First-principles data

| Crystal | Case | Method | Remark | Initial-state term of the Si 2p XPS chemical shift, measured from the mean peak position within the Si layer of the defect-free model [eV] | Final-state shift ΔEFS(Si 2p) from the mean line inside defect-free Si [eV] |
|---|---|---|---|---|---|
| SiO₂ on (001) silicon (model 3) | Si atom (bonded to 1 H at 1.48 Å and 3 Si at 2.31 to 2.33 Å; bonded to the added H; 2.1 Å into the Si from the interface) at a Si vacancy with added 3 H (charge 0; spin moment 1 μB; 3.3 Å into the Si from the interface) in a stack | PBEsol ΔSCF on HSE06 geometries | atoms' shifts narrowly missed their lab check; one small model of the interface; the frozen core made Si's shifts 12% too large in test molecules | -0.52 | 0.31 |